crystal	space group	case	method	result
Sc3B	R-3m, #166	-	r2SCAN meta-GGA	ρ_calc 3.16 g/cc; energy relative to competing phases 17 meV/atom; E_coh 4.89 eV atom⁻¹; density of states at the Fermi level 0.65 per eV per atom
MoCrF7	P21, #4	-	r2SCAN+U+rVV10	ρ_calc 3.94 g/cc; energy relative to competing phases 11 meV/atom
Al2MgTe4	I-4, #82	-	r2SCAN+rVV10	ρ_calc 4.33 g/cc; energy relative to competing phases -19 meV/atom; E_coh 3.45 eV atom⁻¹
Mo2Te3	Cmcm, #63	-	r2SCAN+rVV10	ρ_calc 7.53 g/cc; energy relative to competing phases 96 meV/atom; E_coh 4.10 eV atom⁻¹; density of states at the Fermi level 0.53 per eV per atom
InMg5Sr	P4/nmm, #129	non-spin-polarized	r2SCAN meta-GGA	ρ_calc 2.93 g/cc; E_coh 1.99 eV atom⁻¹; density of states at the Fermi level 0.387 per eV per atom
NiCu3O4	P-1, #2	-	r2SCAN+U	ρ_calc 6.43 g/cc; energy relative to competing phases 39 meV/atom
Ga2In2FeZnO7N	Cm, #8	-	r2SCAN+U	ρ_calc 6.31 g/cc; energy relative to competing phases 112 meV/atom
MoCrLaN4	Pnma, #62	-	r2SCAN meta-GGA	ρ_calc 5.67 g/cc; E_coh 5.55 eV atom⁻¹
Ba3BiAs	Pnma	-	r2SCAN+rVV10	ρ_calc 5.17 g/cc; energy relative to competing phases 25 meV/atom; E_coh 3.71 eV atom⁻¹
Ta2Hf3Mg2N8H2	R-3m, #166	-	r2SCAN meta-GGA	ρ_calc 9.88 g/cc; energy relative to competing phases 84 meV/atom; E_coh 6.14 eV atom⁻¹
B2SeS2	C2	-	r2SCAN+rVV10	ρ_calc 3.20 g/cc; energy relative to competing phases 23 meV/atom; E_coh 4.66 eV atom⁻¹
NbHfSi2	P4/mbm, #127	-	r2SCAN meta-GGA	ρ_calc 8.34 g/cc; energy relative to competing phases 128 meV/atom; E_coh 6.20 eV atom⁻¹; density of states at the Fermi level 0.42 per eV per atom